DFT results

PBEsol gives the (10-11) surface of ThCd2 (space group P6/mmm) (8.0 Å film) a surface energy of 1.1 J/m^2. optB86b-vdW gives VPt4Pd2 (space group C2/m) a density of states N(E) averaged over approximately EF ± 0.2 eV of 1.017 states/eV per atom. SevenNet-l3i5 (machine-learned potential) predicts that LaNi2BiAs(100) (space group P4/nmm) (film 8.8 angstroms in thickness) (remark: doubtful: the cells may differ in a second way, such as a distortion that only some of them made, so their differences needn't come from the stated change) has a surface energy of 0.7 J/m^2. DD-r2SCANH gives a neutral cesium monovacancy (VCs) in Cs2CdNiF6 (space group Fm-3m) (30 atoms per supercell) (remark: not the ground state) a net magnetic moment of the simulation cell (spin only) of 7 μ_B and a maximum spin magnetic moment on a single atom of 2.184 μ_B. TM gives lead replacing indium (PbIn) in Ni2AuIn2 (space group P4/mbm) (sublattice concentration 1/12) a density of states N(E) averaged over approximately EF ± 0.4 eV of 0.492 states/eV per atom. MACE-MPA-0 (machine-learned potential) gives Nb substituting for Zn in stannite Cu2ZnGeS4 (space group I-42m) (1 in 5) an energy of substitution of 0.7 eV. HSE06 predicts that barium replacing cesium (BaCs) in CsAlTe3 (space group P21/c) (sublattice concentration 1/8) has a computed largest gap near EF of 1.264 eV, a computed ε(lowest unoccupied) − ε(highest occupied) of 1.264 eV, a net magnetic moment of the simulation cell (spin only) of 1 μ_B and a maximum spin magnetic moment on a single atom of 0.276 μ_B. HISS gives a two-dimensional (2D) nanosheet of FeWO4Cl (space group P4/nmm) (1 layer thick) (remark: not the ground state) a magnetization M of 0.7 μB per atom. optPBE-vdW gives RbZnP(11-20) (space group P63/mmc) (film 4.1 angstroms in thickness) an electron affinity of 2.0 eV. HSE06 predicts that lead replacing gallium (PbGa) in BaIrGa2 (space group P63/mmc) (sublattice concentration 1/16) has an energy of substitution of 0.6 eV. DD-r2SCANH gives a neutral germanium monovacancy (VGe) (site 1 of 2) in Al2Ge2O7 (space group P21/m) (44 atoms per supercell) (remark: doubtful) a computed largest gap near EF of 5.056 eV. optB88-vdW predicts that HfRh6Ge3P (space group P-6m2) has a density of states N(E) averaged over approximately EF ± 0.4 eV of 0.471 states/eV per atom.